Calculated properties

- BAs [F-43m], intrinsic stacking fault on (111), with 2×10²⁰ free electrons per cm³: DFT (r2SCAN) expansion normal to the fault 0.042 Å
- a shorted capacitor of tetragonal (P4mm) BaTiO3 (001) between Pd(001) electrodes, 17 cation planes thick, ending in TiO2, fcc Pd strained to fit the film, abrupt single-domain model, at the interface that the polarization points toward: r2SCAN+rVV10 (remark: not checked against measurements) areal density of contacts from the film's O to the electrode's Pd 12.7 per nm², shortest length of contacts from the film's O to the electrode's Pd 2.14 Å, mean length of contacts from the film's O to the electrode's Pd 2.14 Å, areal density of contacts from the film's Ti to the electrode's Pd 25.4 per nm², shortest length of contacts from the film's Ti to the electrode's Pd 2.85 Å, mean length of contacts from the film's Ti to the electrode's Pd 2.85 Å
- α-quartz SiO$_{2}$ [No. 154], Sb substituting for Si, minimum-energy configuration at every charge state: hybrid DFT (HSE06) (remark: not checked against measurements) lowest principal value of the elastic dipole (positive if it expands the crystal) (charge -1, Fermi level at the valence band top) 0.0 eV, middle principal value of the elastic dipole (positive if it expands the crystal) (charge -1, Fermi level at the valence band top) 0.0 eV, highest principal value of the elastic dipole (positive if it expands the crystal) (charge -1, Fermi level at the valence band top) 18.2 eV
- LaNi2B2C [I4/mmm], r2SCAN structure: LAK + Boltzmann transport with a constant mean free path (remark: the same calculation in r2SCAN missed its lab check; a component's sign depends on the scattering that is assumed) ordinary weak-field Hall coefficient at 295 K (negative if electron-like) (field along a) -1.18 ×10⁻¹⁰ m³/C, ordinary weak-field Hall coefficient at 295 K (negative if electron-like) (field along c) 0.042 ×10⁻¹⁰ m³/C, ordinary weak-field Hall coefficient at 295 K (negative if electron-like) (averaged over directions) -0.770 ×10⁻¹⁰ m³/C
- monoclinic HfO$_{2}$, pair made of Si substituting for Hf and interstitial N, charge +1, atom: O with 1 N at 1.42 Å and 2 Hf at 2.11 to 2.26 Å, 1.4 Å from the defect: PBEsol ΔSCF on r2SCAN geometries (remark: such values missed their lab check) core-level O 1s binding-energy shift (relative to the same site in the perfect crystal) 2.02 eV, core-level O 1s binding-energy shift (relative to the mean over O's sites in the perfect crystal) 1.79 eV
- pristine Mo(110), bis(acetylacetonato)dioxomolybdenum adsorbed on a full inhibitor layer of acetylacetone (enol) (bound by Hacac → C5H7O2* + ½ H2; 3.3 per nm²), cell footprint 1.54 nm²: optB88-vdW//r2SCAN+rVV10 (remark: not checked against measurements) molecular adsorption energy (negative if bound) -1.09 eV
- zinc-blende InP [F-43m], Au on In's site, neutral, 2 unpaired electrons: HSE06 (partly with r2SCAN force constants) + T-matrix and Boltzmann transport (remark: the same calculation in r2SCAN missed its lab check; leaves out scattering by the defect's spin or reorientation; from a small supercell, whose images affect the defect strongly) threshold defect concentration (lowering the lattice thermal conductivity at 300 K by 10%) 6.2e+17 cm⁻³, threshold defect concentration (lowering the lattice thermal conductivity at 300 K by 50%) 1e+19 cm⁻³
- Co at the Σ13 (31-40) symmetric tilt grain boundary about [0001] in hcp Ru, one impurity atom per 0.83 nm²: DFT (r2SCAN) (remark: this method missed its lab check) segregation energy from a substitutional site in bulk Ru (negative if bound) (most stable site) -0.63 eV